First-principles data

PW91+U predicts that MnKI₃ (P6₃/mmc) has a CBM effective mass of 0.59 m_e.
r²SCAN gives CTi₂O₆ (C222) (remark: doubtful) a CBM effective mass of 1.60 m_e.